Simulation summary

- bixbyite In2O3 (space group Ia-3), Sn on In's site, site 8a at 0 0 0: HSE06 E(+/0) - E_VBM 2.57 eV, donor ionization energy (+/0) 0.03 eV
- K2Na(CO3)(HCO3)·2H2O (space group Pnma), (011) surface plane, OH-terminated, with H beneath, from the bulk band edges: HSE06 CBM depth below vacuum -0.44 eV
- InSiTe3 (space group P-31m), F_Te, in the growth environment that most promotes this defect: r2SCAN+rVV10 with HSE06 band edges (remark: further charges may be stable) formation energy E_f of the defect with charge +1 for a Fermi level at the top of the valence band 0.34 eV, formation energy E_f of the defect with charge 0 for a Fermi level at the top of the valence band 1.28 eV, formation energy E_f of the defect with charge -1 for a Fermi level at the top of the valence band 2.91 eV
- CaZn3(CO3)4 (space group R32), (11-23) surface plane, terminated by O (out of 3 O), with a half layer of Zn, C, 2 O, a half layer of O, O, ZnC (out of ZnC2), 3 O, a half layer of O and C beneath, from the bulk band edges: HSE06 CBM depth below vacuum 2.01 eV